Relaxed structures from a DFT study of one CH4 molecule in amorphous As2Se3

They can include metastable forms, forms that only their symmetry keeps from distorting, and reference structures, such as a clean host or a free molecule. Many lattices were held, and may come from another functional. Learned potentials proposed many of the starting structures, and made any amorphous part.

A cell of the film with one added CH4 (42 As, 1 C, 4 H and 63 Se atoms), relaxed in r2SCAN+rVV10:
110
Lattice="14.5359 -0.3876 0.4641 -0.3827 14.5631 0.4318 0.491 0.4593 14.5734" pbc="T T T"
As 0.73 10.159 0.497
Se 1.338 1.692 0.606
As 2.364 14.284 0.729
As 7.154 1.212 1.244
Se 1.113 7.848 1.184
Se 8.773 13.038 1.712
As 6.469 12.22 1.786
Se 11.191 6.643 1.874
Se 5.842 3.087 2.014
As 5.771 8.836 2.18
Se 2.195 11.176 2.236
As 12.556 8.61 2.344
As 9.208 3.771 2.439
Se 1.932 4.925 2.416
As 12.877 4.953 2.436
Se 7.613 7.312 2.564
Se 10.749 10.245 2.561
As 2.154 2.476 2.709
As 4.229 5.656 2.666
As 12.629 11.856 2.836
Se 5.348 14.119 2.759
Se 8.613 1.53 3.14
Se 11.41 3.241 3.312
Se 3.997 7.919 3.531
Se 6.253 10.706 3.675
Se 11.829 13.919 3.73
Se 0.1 2.397 3.963
As 1.021 11.323 4.329
Se 13.303 8.437 4.626
Se 1.682 13.611 4.738
As 7.004 6.596 4.792
Se 8.821 5.079 5.234
As 11.329 7.268 5.413
As 1.223 3.928 5.485
Se 9.317 11.581 5.543
Se 8.052 8.539 5.78
Se 2.61 10.272 5.88
Se 6.704 14.089 5.922
Se 12.415 5.17 5.971
Se 10.361 0.316 6.059
Se 3.018 2.364 6.092
As 12.209 13.939 6.13
As 4.766 12.614 6.212
Se 1.107 7.103 6.318
As 11.526 11.569 6.517
Se 4.439 5.907 6.85
Se 10.558 2.404 7.083
As 1.273 13.599 7.111
As 8.011 12.609 7.285
Se 8.412 5.334 7.533
Se 6.08 11.099 7.575
Se 11.137 8.119 7.668
As 1.566 11.211 7.81
Se 14.465 3.307 7.945
As 13.742 5.628 7.914
As 8.749 7.741 7.928
Se 13.991 9.624 7.957
Se 3.506 13.657 8.037
Se 5.55 2.22 8.069
As 2.517 6.574 8.162
As 3.265 3.034 8.402
As 5.721 7.243 8.437
Se 3.709 8.635 8.768
Se 11.217 12.142 8.819
Se 1.72 1.295 9.331
As 10.5 2.096 9.521
Se 7.643 14.59 9.515
Se 11.472 4.324 9.729
As 12.626 10.33 9.77
As 8.232 10.929 9.931
Se 5.523 5.41 9.99
As 6.643 1.714 10.154
Se 8.513 3.268 10.247
Se 6.516 9.378 10.746
Se 0.408 4.84 10.803
As 1.696 9.097 10.91
Se 14.119 11.779 11.053
As 7.287 12.977 11.22
As 1.081 2.567 11.334
Se 8.837 6.565 11.466
As 3.937 0.809 11.587
Se 9.835 10.116 11.567
Se 2.753 11.201 11.614
Se 3.374 3.202 11.711
As 12.592 4.393 11.909
Se 12.293 13.004 11.929
As 6.529 6.13 12.042
Se 3.006 7.536 12.132
As 8.117 8.652 12.444
Se 12.276 2.113 12.573
H 5.636 11.027 12.601
Se 9.099 13.839 12.597
Se 6.724 3.916 12.915
Se 14.421 8.557 13.079
Se 1.664 14.391 13.214
H 7.267 11.3 13.264
C 6.196 11.313 13.488
Se 5.264 0.769 13.646
As 1.134 7.178 13.665
Se 3.264 10.695 13.804
H 5.899 12.313 13.807
As 11.989 11.758 13.99
H 6.017 10.593 14.288
As 9.496 12.141 14.276
Se 10.066 3.959 14.639
As 4.993 4.131 14.605
Se 13.77 4.21 14.925
Se 5.109 6.57 14.897
As 12.001 2.556 14.975
Se 13.071 13.465 15.287

A cell of the film with one added CH4 (42 As, 1 C, 4 H and 63 Se atoms), relaxed in r2SCAN+rVV10:
110
Lattice="14.5359 -0.3876 0.4641 -0.3827 14.5631 0.4318 0.491 0.4593 14.5734" pbc="T T T"
Se 4.639 6.026 0.441
As 1.208 10.051 0.533
Se 1.049 1.693 0.677
As 2.099 14.351 0.742
As 7.141 1.035 1.198
Se 1.26 7.729 1.252
Se 8.802 12.855 1.585
As 6.542 11.951 1.748
Se 11.262 6.633 1.825
Se 5.787 2.863 2.02
As 5.799 8.667 2.191
As 12.878 4.87 2.324
As 12.686 8.554 2.315
Se 2.685 10.99 2.265
As 9.164 3.652 2.418
Se 1.91 4.819 2.473
Se 10.846 10.152 2.51
Se 7.664 7.163 2.566
As 2.051 2.371 2.738
As 4.246 5.495 2.736
Se 5.421 13.866 2.692
As 12.689 11.789 2.756
Se 8.654 1.371 3.053
Se 11.415 3.181 3.234
Se 4.089 7.758 3.638
Se 6.372 10.516 3.69
Se 11.843 13.803 3.72
As 1.293 11.179 4.215
Se 14.607 1.882 4.559
Se 13.359 8.393 4.625
Se 1.78 13.503 4.675
As 7.053 6.478 4.799
Se 8.872 4.97 5.244
As 11.395 7.177 5.367
As 1.203 3.871 5.514
Se 9.328 11.479 5.503
Se 8.095 8.429 5.798
Se 12.505 5.085 5.909
Se 2.748 10.172 5.907
Se 6.76 13.987 5.927
Se 10.4 0.214 6.028
Se 3.08 2.384 6.117
As 12.237 13.795 6.12
As 4.821 12.518 6.216
Se 1.185 6.999 6.359
As 11.524 11.426 6.486
Se 4.554 5.942 6.92
Se 10.577 2.327 7.005
As 1.326 13.514 7.041
As 8.048 12.489 7.273
Se 8.419 5.228 7.535
Se 11.199 7.99 7.639
Se 6.105 11.008 7.609
Se 14.039 9.601 7.813
As 1.611 11.146 7.77
As 13.749 5.564 7.904
As 8.807 7.625 7.931
Se 14.482 3.254 8
Se 3.539 13.625 7.995
Se 5.601 2.147 8.124
As 2.576 6.488 8.216
As 3.339 3.036 8.419
As 5.74 7.278 8.559
Se 11.21 11.954 8.815
Se 3.679 8.591 8.88
Se 1.789 1.326 9.412
Se 7.771 14.525 9.441
As 10.505 2.074 9.452
Se 11.374 4.355 9.599
As 12.745 10.202 9.712
As 8.42 10.713 9.917
Se 5.556 5.409 10.054
As 6.727 1.556 10.187
Se 8.513 3.185 10.249
As 1.637 9.063 10.973
Se 14.239 11.684 10.96
As 7.584 12.826 11.103
Se 14.751 4.542 11.206
Se 6.589 9.558 11.159
As 0.921 2.701 11.319
Se 8.758 6.552 11.643
Se 10.033 9.922 11.551
As 3.813 1.139 11.666
Se 2.925 11.026 11.708
Se 3.129 3.486 11.799
As 12.39 4.429 11.817
Se 12.384 12.865 11.86
Se 2.846 7.338 12.084
As 6.442 6.139 12.159
Se 12.126 2.128 12.442
Se 9.341 13.77 12.471
H 5.01 13.069 12.641
As 8.272 8.688 12.675
Se 6.594 3.865 12.917
Se 1.588 14.493 13.125
Se 14.422 8.587 13.199
H 6.057 11.839 13.382
C 5.62 12.83 13.517
H 6.407 13.581 13.628
As 1.06 7.142 13.741
Se 3.656 10.241 13.749
Se 4.965 1.19 13.87
As 12.036 11.616 13.929
As 9.522 12.015 14.12
H 4.985 12.831 14.404
Se 9.968 3.943 14.607
As 4.9 3.987 14.646
Se 13.655 4.179 14.768
As 11.899 2.52 14.857
Se 13.023 13.396 15.208

A cell of the film (42 As and 63 Se atoms), relaxed in r2SCAN+rVV10:
105
Lattice="14.5359 -0.3876 0.4641 -0.3827 14.5631 0.4318 0.491 0.4593 14.5734" pbc="T T T"
As 1.433 10.362 0.383
Se 1.214 1.64 0.63
As 11.454 2.152 0.682
As 2.282 14.278 0.74
As 7.17 1.154 1.099
Se 1.367 8.04 1.08
Se 11.388 6.838 1.401
Se 8.744 12.955 1.443
As 6.471 12.094 1.465
Se 5.769 2.928 1.956
As 5.843 8.66 2.013
Se 2.869 11.111 2.214
Se 1.874 4.896 2.312
As 12.844 5.096 2.292
As 12.675 8.719 2.255
As 9.061 3.842 2.378
As 4.185 5.549 2.621
Se 7.635 7.118 2.559
Se 10.796 10.225 2.624
Se 5.463 13.974 2.596
As 2.101 2.459 2.692
As 12.636 11.834 2.841
Se 8.688 1.513 2.94
Se 11.28 3.628 3.416
Se 4.062 7.843 3.441
Se 6.42 10.591 3.379
Se 11.736 13.9 3.619
Se 0.095 2.352 4.01
As 1.265 11.053 4.009
Se 13.36 8.129 4.484
Se 1.229 13.435 4.504
As 6.894 6.583 4.8
As 11.331 7.07 5.279
As 1.162 4.037 5.396
Se 8.654 5.05 5.42
Se 9.133 11.63 5.606
Se 10.203 0.326 5.679
Se 7.933 8.567 5.724
Se 2.733 10.272 5.784
Se 3.097 2.627 6.009
Se 12.431 5.04 6.048
As 12.097 13.997 6.014
As 4.765 12.734 6.076
Se 6.626 14.299 6.083
Se 1.077 7.148 6.444
As 11.393 11.631 6.403
Se 10.075 2.28 6.937
As 1.115 13.502 6.895
Se 4.456 5.978 6.954
As 7.924 12.755 7.388
Se 11.119 8.091 7.468
Se 13.918 9.774 7.587
As 1.522 11.186 7.628
Se 5.981 11.244 7.564
Se 8.257 5.475 7.69
Se 3.352 13.879 7.697
As 8.738 7.882 7.867
Se 14.568 3.357 7.958
As 13.713 5.63 7.981
Se 5.541 2.317 8.136
As 2.497 6.584 8.265
As 3.221 3.101 8.364
As 5.673 7.284 8.593
Se 11.163 12.109 8.746
Se 3.637 8.667 8.845
As 9.788 1.076 9.015
Se 1.771 1.226 9.177
As 12.657 10.311 9.546
Se 12.06 1.47 9.771
Se 6.25 14.042 9.939
Se 5.429 5.448 10.138
As 7.813 10.933 10.156
As 6.343 1.727 10.331
Se 8.62 2.698 10.335
Se 14.241 11.704 10.805
As 1.656 9.369 10.906
As 0.795 2.268 11.177
Se 14.208 3.999 11.209
Se 8.845 6.532 11.349
Se 6.393 9.314 11.326
Se 9.809 10.11 11.283
As 11.935 3.174 11.457
Se 3.121 11.267 11.511
As 3.781 0.98 11.621
Se 2.877 3.255 11.836
As 7.038 12.721 11.806
Se 12.577 12.987 11.869
Se 2.667 7.519 12.019
As 6.58 6.157 12.107
Se 9.106 13.834 12.314
As 8.388 8.602 12.537
Se 6.826 3.93 12.926
Se 12.19 1.481 13.142
Se 14.441 9.081 13.119
Se 1.636 14.283 13.22
Se 3.923 10.647 13.589
Se 5.142 0.899 13.651
As 0.876 7.523 13.673
As 12.039 11.701 13.868
As 9.528 12.138 13.979
As 5.003 4.038 14.523
Se 10.109 4.072 14.629
Se 13.715 4.203 14.901
Se 5.11 6.481 14.876
Se 13.085 13.367 15.243

A cell of the film (42 As and 63 Se atoms), relaxed in r2SCAN+rVV10:
105
Lattice="14.5359 -0.3876 0.4641 -0.3827 14.5631 0.4318 0.491 0.4593 14.5734" pbc="T T T"
Se 4.582 5.952 0.4
As 11.495 2.165 0.492
As 1.567 10.428 0.484
Se 1.317 1.659 0.672
As 2.331 14.254 0.81
As 7.269 1.135 1.2
Se 1.51 8.096 1.162
Se 8.744 12.941 1.402
As 6.483 12.058 1.483
Se 11.357 6.76 1.639
Se 5.88 2.918 2.06
As 5.892 8.594 2.058
As 12.71 8.682 2.316
Se 3.02 11.113 2.33
As 12.924 5.042 2.351
As 9.201 3.768 2.514
Se 1.891 4.874 2.52
Se 10.828 10.224 2.491
Se 7.672 7.029 2.573
Se 5.507 13.958 2.634
As 4.22 5.503 2.743
As 12.592 11.931 2.723
As 2.137 2.419 2.789
Se 8.769 1.448 3.071
Se 11.462 3.402 3.364
Se 6.587 10.522 3.373
Se 4.148 7.8 3.553
Se 11.59 13.855 3.7
As 1.287 10.893 3.992
Se 0.102 2.218 4.051
Se 0.781 13.223 4.505
Se 13.332 8.302 4.614
As 6.988 6.478 4.835
As 1.008 4.01 5.449
As 11.346 7.144 5.368
Se 8.756 4.954 5.452
Se 8.048 8.478 5.701
Se 9.254 11.492 5.669
Se 2.725 10.274 5.842
As 4.886 12.568 5.885
Se 3.099 2.843 6.016
Se 12.455 5.086 6.05
Se 6.764 14.104 6.019
Se 10.303 0.192 6.103
As 12.153 13.863 6.059
Se 1.131 7.01 6.457
As 11.51 11.49 6.492
As 1.175 13.534 6.838
Se 4.54 6.041 7.008
Se 10.592 2.308 7.052
Se 3.478 14.039 7.216
As 7.94 12.538 7.428
Se 5.955 11.094 7.519
Se 11.164 8.085 7.583
Se 8.322 5.434 7.71
As 1.624 11.278 7.709
Se 14.082 9.703 7.844
As 8.763 7.846 7.893
Se 14.44 3.27 8.021
As 13.709 5.579 8.032
Se 5.501 2.375 8.119
As 2.555 6.555 8.306
As 3.188 3.131 8.412
As 5.708 7.364 8.668
Se 11.258 12.061 8.81
Se 3.633 8.692 8.892
Se 1.745 1.251 9.181
As 10.515 1.915 9.443
As 12.764 10.35 9.734
Se 11.327 4.157 9.781
Se 6.443 14.07 9.782
Se 5.486 5.499 10.173
As 7.794 10.864 10.175
As 6.342 1.678 10.26
Se 8.452 2.909 10.287
Se 0.34 4.691 10.802
Se 14.292 11.871 10.907
As 1.762 9.445 10.988
As 0.999 2.395 11.227
Se 9.809 10.091 11.291
Se 8.855 6.561 11.526
Se 6.393 9.327 11.469
Se 3.237 11.34 11.572
As 3.891 0.743 11.655
As 7.052 12.78 11.713
Se 3.23 3.097 11.783
Se 12.527 13.127 11.815
As 12.532 4.28 11.921
Se 2.791 7.613 12.095
As 6.57 6.146 12.21
Se 9.14 13.839 12.252
Se 12.196 2.048 12.688
As 8.411 8.65 12.663
Se 6.765 3.874 12.943
Se 14.565 9.17 13.241
Se 1.633 14.281 13.323
Se 5.23 0.723 13.692
Se 4.036 10.738 13.658
As 1.005 7.601 13.76
As 12.04 11.835 13.813
As 9.514 12.146 13.919
As 5.042 3.974 14.65
Se 10.104 4.107 14.719
Se 13.805 4.208 14.911
Se 12.891 13.587 15.204

A cell of the film with one added CH4 (42 As, 1 C, 4 H and 63 Se atoms), relaxed in r2SCAN+rVV10:
110
Lattice="14.635 -0.0197 0.0833 -0.0248 14.6683 -0.4297 0.09 -0.4382 14.8518" pbc="T T T"
Se 5.585 11.78 -0.277
As 2.056 4.806 -0.109
As 10.571 9.529 0.062
Se 4.062 6.015 0.534
Se 2.563 13.73 0.49
As 3.354 11.45 0.578
Se 11.93 11.432 0.568
Se 13.75 9.949 0.822
Se 7.467 0.439 1.089
As 6.994 10.475 1.227
As 9.123 13.424 1.256
As 10.338 1.857 1.776
Se 12.712 6.472 1.765
As 10.318 6.576 1.962
Se 12.425 3.05 2.084
Se 6.064 3.404 2.239
Se 0.987 7.863 2.258
Se 0.384 1.113 2.399
Se 10.131 8.97 2.38
As 13.345 8.589 2.791
Se 7.968 12.014 2.833
As 1.992 14.186 2.777
Se 0.611 12.185 2.877
Se 10.478 -0.023 3.321
As 7.092 1.456 3.269
Se 6.856 7.217 3.26
Se 2.826 3.161 3.5
Se 5.275 -0.091 3.656
As 2.188 9.259 3.855
As 4.873 4.243 4.177
Se 10.229 5.739 4.219
Se 14.34 4.774 4.404
As 12.59 3.121 4.474
As 13.833 0.956 4.569
As 7.818 5.554 4.712
Se 12.418 11.937 4.733
As 7.611 8.855 4.898
Se 3.101 7.31 4.954
As 0.127 12.088 5.221
As 4.116 0.892 5.522
As 1.558 3.812 5.495
Se 0.625 9.725 5.624
Se 5.676 10.045 5.645
Se 5.699 2.722 5.896
Se 11.111 8.698 6.047
Se 0.671 1.697 6.231
Se 9.325 11.812 6.184
Se 8.354 0.561 6.513
As 9.648 2.649 6.473
Se 4.909 13.743 6.527
Se 7.809 7.113 6.584
As 3.978 8.676 6.744
As 11.503 10.964 6.744
As 11.929 0.031 6.992
As 12.432 5.512 7.513
As 9.703 13.847 7.481
As 12.686 7.942 7.713
Se 8.424 4.093 8
Se 5.191 6.965 7.955
Se 11.314 2.114 8.101
Se 0.094 5.271 8.196
Se 13.321 13.868 8.317
As 3.645 4.318 8.357
Se 3.453 13.574 8.367
As 6.805 2.423 8.72
Se 5.557 10.932 8.884
As 7.519 9.534 9.127
Se 3.171 6.501 9.266
Se 11.398 6.713 9.319
As 7.253 13.864 9.349
Se 2.233 2.679 9.509
As 14.569 3.321 9.708
As 9.218 11.254 9.823
Se 5.494 4.091 9.908
As 11.683 13.791 10.132
As 5.016 0.235 10.156
Se 1.828 9.652 10.169
Se 8.058 1.385 10.498
As 12.504 10.318 10.581
H 0.336 -0.075 10.94
Se 7.686 6.477 10.977
As 0.402 7.807 10.972
H 1.597 13.45 10.99
Se 4.93 11.287 11.128
Se 6.765 8.648 11.214
Se 10.275 9.713 11.306
Se 8.078 12.766 11.332
H 1.928 0.542 11.435
C 1.183 -0.235 11.609
Se 12.323 1.194 11.617
Se 12.899 12.42 11.677
Se 10.115 4.56 11.93
As 3.497 9.421 11.863
Se 14.483 4.163 12.01
As 2.081 4.973 12.268
Se 13.433 9.024 12.367
Se 4.691 -0.134 12.496
H 0.846 -0.183 12.647
As 4.156 2.208 12.668
As 9.117 6.559 12.882
Se 1.521 7.221 13.02
As 10.39 1.375 13.056
Se 2.265 10.906 13.33
As 5.622 5.248 13.446
Se 6.27 2.943 13.566
Se 11.065 3.553 13.847
Se 8.589 10.143 14.214
Se 2.779 2.067 14.641
Se 7.562 5.969 14.659
Se 11.426 0.148 14.838

A cell of the film with one added CH4 (42 As, 1 C, 4 H and 63 Se atoms), relaxed in r2SCAN+rVV10:
110
Lattice="14.635 -0.0197 0.0833 -0.0248 14.6683 -0.4297 0.09 -0.4382 14.8518" pbc="T T T"
As 10.476 9.669 0.037
H 6.035 8.067 0.067
H 4.34 8.615 0.085
Se 5.596 12.36 0.089
Se 3.968 5.461 0.496
Se 11.949 11.502 0.519
Se 2.27 13.54 0.455
As 3.415 11.431 0.556
Se 13.729 9.977 0.727
Se 7.722 0.561 1.072
As 9.38 13.573 1.289
As 7.015 10.859 1.383
As 10.501 2.056 1.746
Se 12.701 6.565 1.843
As 10.292 6.703 1.892
Se 12.631 3.148 2.104
Se 0.968 7.93 2.319
Se 6.256 3.382 2.353
Se 10.095 9.083 2.367
Se 0.385 1.046 2.491
As 13.336 8.725 2.765
As 1.929 14.022 2.78
Se 8.214 12.273 2.944
Se 0.475 12.096 2.999
Se 6.811 7.168 3.136
Se 10.703 0.207 3.313
As 7.127 1.323 3.301
Se 5.175 -0.09 3.387
Se 2.868 3.112 3.462
As 2.123 9.283 3.977
Se 10.166 5.715 4.086
As 4.907 4.163 4.208
Se 14.462 4.805 4.385
As 12.691 3.171 4.489
As 7.77 5.533 4.624
As 13.881 0.974 4.688
As 7.548 8.834 4.769
Se 12.337 11.987 4.868
Se 3.044 7.298 5.006
As 4.084 0.758 5.363
As 0.052 12.056 5.358
As 1.674 3.834 5.472
Se 5.638 10.008 5.58
Se 0.53 9.685 5.746
Se 5.633 2.576 5.892
Se 11.002 8.756 6.051
Se 0.743 1.773 6.301
Se 4.989 13.61 6.28
Se 9.24 11.843 6.391
As 9.631 2.673 6.532
Se 7.782 7.139 6.482
Se 8.387 0.561 6.553
As 4.002 8.642 6.771
As 11.424 10.974 6.853
As 11.899 0.057 7.068
As 12.577 5.559 7.178
As 9.689 13.908 7.623
As 12.505 7.932 7.745
Se 5.26 6.935 7.933
Se 8.319 4.075 8.019
Se 0.193 5.486 8.031
Se 3.525 13.435 8.11
Se 11.298 2.16 8.17
As 3.674 4.323 8.377
Se 13.354 13.908 8.351
As 6.76 2.377 8.772
Se 5.71 10.83 8.879
Se 11.228 6.357 9.017
As 7.717 9.517 9.205
Se 3.225 6.514 9.276
As 7.172 13.872 9.448
Se 2.155 2.723 9.458
As 14.535 3.514 9.485
As 4.831 0.15 10.044
Se 5.473 4.053 9.969
As 9.256 11.353 9.962
Se 1.79 9.717 10.079
As 11.842 13.974 10.259
Se 8.001 1.386 10.573
As 12.564 10.444 10.607
As 0.425 7.84 10.908
Se 4.964 11.238 11.084
Se 7.859 6.432 11.199
Se 6.891 8.599 11.258
Se 10.37 9.847 11.437
Se 7.989 12.793 11.436
Se 12.743 1.324 11.664
As 3.537 9.357 11.665
Se 13.104 12.528 11.698
Se 3.744 14.256 11.677
Se 14.382 4.402 11.758
As 2.018 4.987 12.179
Se 13.471 9.049 12.323
Se 10.714 5.245 12.351
As 3.614 1.962 12.53
As 10.756 1.76 12.986
Se 1.55 7.241 12.96
Se 2.403 10.82 13.25
As 8.879 6.478 13.358
As 5.607 4.495 13.503
H 5.094 7.433 13.473
Se 5.713 2.119 13.7
Se 11.514 3.814 14.027
H 5.657 9.057 13.955
Se 2.011 1.881 14.319
C 5.328 8.081 14.321
Se 8.53 10.431 14.307
As 1.897 4.254 14.608
Se 7.684 4.785 14.673
Se 11.53 0.343 14.768

A cell of the film with one added CH4 (42 As, 1 C, 4 H and 63 Se atoms), relaxed in r2SCAN+rVV10:
110
Lattice="14.635 -0.0197 0.0833 -0.0248 14.6683 -0.4297 0.09 -0.4382 14.8518" pbc="T T T"
Se 5.616 11.718 -0.276
As 2.149 4.881 0.002
As 10.609 9.526 0.055
Se 4.189 6.074 0.558
As 3.403 11.407 0.621
Se 11.964 11.434 0.55
Se 2.673 13.706 0.605
Se 13.786 9.954 0.811
Se 7.513 0.478 1.08
As 7.048 10.456 1.238
As 9.15 13.442 1.245
Se 12.733 6.468 1.725
As 10.416 1.858 1.766
As 10.34 6.588 1.939
Se 12.541 2.979 2.079
Se 6.069 3.438 2.216
Se 1.013 7.857 2.244
Se 10.179 8.979 2.378
Se 0.48 1.061 2.513
As 13.363 8.576 2.765
Se 7.999 12.031 2.823
Se 0.634 12.139 2.912
As 2.056 14.103 2.887
Se 6.898 7.234 3.23
Se 10.514 -0.026 3.311
As 7.135 1.516 3.252
Se 2.828 3.243 3.524
Se 5.342 -0.057 3.648
As 2.191 9.24 3.866
As 4.904 4.301 4.163
Se 10.252 5.716 4.182
As 12.623 3.087 4.473
Se 14.312 4.805 4.481
As 13.935 0.964 4.687
As 7.838 5.547 4.67
Se 12.421 11.916 4.726
Se 3.106 7.278 4.943
As 7.614 8.848 4.912
As 0.121 12.033 5.249
As 4.127 0.934 5.47
As 1.581 3.903 5.532
Se 0.61 9.662 5.632
Se 5.662 10.008 5.67
Se 5.701 2.773 5.885
Se 11.101 8.689 6.04
Se 9.311 11.818 6.164
Se 0.742 1.79 6.33
As 9.588 2.67 6.435
Se 8.317 0.569 6.486
Se 4.878 13.761 6.471
Se 7.802 7.078 6.565
As 11.484 10.961 6.733
As 3.967 8.623 6.754
As 11.877 0.034 6.942
As 9.66 13.858 7.463
As 12.421 5.499 7.561
As 12.672 7.936 7.714
Se 11.293 2.138 8.021
Se 8.399 4.096 8.014
Se 5.167 6.894 7.958
Se 0.071 5.277 8.297
Se 3.411 13.587 8.305
Se 13.295 13.91 8.269
As 3.571 4.229 8.444
As 6.773 2.42 8.707
Se 5.512 10.92 8.886
As 7.472 9.52 9.118
Se 3.149 6.459 9.276
Se 11.367 6.739 9.329
As 7.191 13.853 9.332
Se 2.157 2.66 9.697
As 9.182 11.239 9.784
As 14.51 3.364 9.863
Se 5.467 4.062 9.937
As 11.643 13.671 10.048
As 4.943 0.249 10.101
Se 1.826 9.627 10.21
Se 8.014 1.363 10.479
As 12.493 10.241 10.513
Se 7.668 6.474 10.945
As 0.415 7.787 11.041
Se 4.902 11.308 11.13
Se 6.757 8.642 11.221
Se 10.256 9.726 11.287
Se 8.064 12.761 11.3
Se 12.086 1.153 11.462
Se 12.989 12.357 11.535
Se 10.092 4.494 11.83
As 3.502 9.433 11.901
Se 14.468 4.215 12.162
Se 4.411 -0.098 12.404
As 2.081 5.019 12.374
Se 13.4 9.019 12.361
As 4.122 2.283 12.684
H 1.205 14.107 12.689
As 9.168 6.522 12.8
H 14.261 0.173 12.973
As 10.272 1.286 13.057
Se 1.521 7.27 13.112
As 5.696 5.217 13.439
Se 2.301 10.94 13.376
Se 6.306 2.898 13.541
C 0.32 -0.223 13.621
Se 11.031 3.473 13.741
H 14.465 13.585 13.794
Se 8.626 10.132 14.212
H 0.57 0.553 14.344
Se 7.666 5.917 14.614
Se 2.887 2.153 14.744
Se 11.464 0.151 14.804

A cell of the film with one added CH4 (42 As, 1 C, 4 H and 63 Se atoms), relaxed in r2SCAN+rVV10:
110
Lattice="14.635 -0.0197 0.0833 -0.0248 14.6683 -0.4297 0.09 -0.4382 14.8518" pbc="T T T"
Se 7.322 5.747 -0.12
Se 5.634 12.04 -0.136
As 10.543 9.611 0.062
Se 3.838 5.517 0.42
Se 2.49 13.828 0.425
Se 11.949 11.489 0.531
As 3.378 11.611 0.63
Se 13.75 9.999 0.835
H 5.221 8.331 0.912
H 3.484 8.735 0.942
Se 7.63 0.54 1.066
As 7.081 10.715 1.329
As 9.3 13.554 1.273
C 4.371 8.565 1.558
As 10.448 1.996 1.687
Se 12.672 6.591 1.846
As 10.27 6.673 1.997
Se 12.503 3.218 2.068
H 4.187 7.719 2.223
H 4.593 9.447 2.165
Se 0.33 1.183 2.386
Se 6.257 3.482 2.357
Se 0.913 7.937 2.42
Se 10.066 9.072 2.386
As 1.951 14.262 2.723
As 13.283 8.725 2.846
Se 0.591 12.245 2.874
Se 8.158 12.216 2.904
Se 10.618 0.186 3.305
As 7.161 1.421 3.285
Se 6.901 7.132 3.326
Se 5.257 -0.04 3.445
Se 2.881 3.137 3.443
As 2.125 9.333 4.012
As 4.898 4.211 4.222
Se 10.26 5.79 4.237
Se 14.419 4.821 4.35
As 12.624 3.215 4.458
As 13.815 1.016 4.569
Se 12.376 12.038 4.732
As 7.883 5.515 4.809
As 7.615 8.811 4.944
Se 2.966 7.355 5.121
As 0.086 12.238 5.216
As 4.129 0.803 5.399
As 1.624 3.826 5.434
Se 5.674 9.988 5.688
Se 0.578 9.897 5.761
Se 5.682 2.631 5.898
Se 11.073 8.783 6.034
Se 0.694 1.746 6.203
Se 9.319 11.86 6.328
Se 4.997 13.625 6.293
Se 8.435 0.58 6.539
As 9.662 2.7 6.559
Se 7.842 7.11 6.659
As 11.526 11.029 6.754
As 3.988 8.671 6.87
As 11.948 0.087 7.036
As 12.487 5.582 7.34
As 9.744 13.907 7.588
As 12.665 7.997 7.667
Se 0.154 5.389 8.026
Se 5.197 6.909 8.012
Se 8.376 4.075 8.097
Se 3.522 13.427 8.115
Se 11.34 2.164 8.177
Se 13.441 13.918 8.276
As 3.622 4.241 8.387
As 6.789 2.357 8.752
Se 5.657 10.866 8.945
Se 11.42 6.657 9.214
As 7.636 9.501 9.23
Se 3.178 6.428 9.316
As 7.225 13.83 9.399
Se 2.099 2.646 9.47
As 14.482 3.447 9.511
As 9.281 11.279 9.913
As 4.893 0.119 10.011
Se 5.441 3.976 9.956
Se 1.958 9.648 10.2
As 11.904 13.848 10.163
Se 8.007 1.348 10.559
As 12.589 10.328 10.591
As 0.48 7.823 10.948
Se 7.644 6.422 11.12
Se 5.043 11.25 11.193
Se 6.834 8.642 11.315
Se 10.377 9.784 11.418
Se 8.087 12.778 11.387
Se 12.702 1.198 11.635
Se 13.165 12.429 11.618
Se 3.908 14.281 11.704
Se 14.298 4.378 11.768
As 3.587 9.403 11.925
Se 10.215 4.702 12.022
As 1.945 4.92 12.169
Se 13.523 9.027 12.362
As 3.725 1.99 12.497
As 10.693 1.446 12.963
Se 1.563 7.177 12.993
As 8.903 6.399 13.138
As 5.492 4.651 13.442
Se 2.325 10.891 13.369
Se 5.801 2.287 13.682
Se 11.246 3.618 13.846
Se 2.087 1.824 14.255
Se 8.592 10.306 14.255
As 1.815 4.174 14.567
Se 11.583 0.217 14.82
